Calculated properties

| Formula | Symmetry | Case | Functional | Remark | Substitutional energy [eV] |
|---|---|---|---|---|---|
| monoclinic Hg2K2SO3Cl4 | P2_1/m | In_Hg (next to 2 Cl), 1 in 4 | PBEsol+D3(BJ) | - | -0.22 |
| tetragonal In2CuAu9 | P4/mmm | Ga_Au (site 4 of 4), 1 in 18 | HSE | - | -0.16 |
| hexagonal Cu3Co2Ti3 | P-62m | Ag_Cu, 1 in 9 | r²SCAN | - | 0.26 |
| BaSe3 | Cmcm | I substituting for Se (5-fold site), 1 in 24 | r²SCAN | - | -0.48 |
| hexagonal Nb3Te4 | P6_3/m | I_Te (6-fold site), 1 in 16 | GGA-PBEsol | - | 0.57 |
| Nb5Si3 | Fmmm | Cr substituting for Si (9-fold site), 1 in 12 | SevenNet-0 (machine-learned potential) | - | 2.00 |
| monoclinic Ga5As3Sb2 | Cm | Ge_Sb, 1 in 6 | r²SCAN | doubtful | 0.54 |
| A15 InNb3 | - | Re_In, 1 in 8 | r²SCAN+SOC | doubtful: it includes the strain energy of another functional's geometry | -0.91 |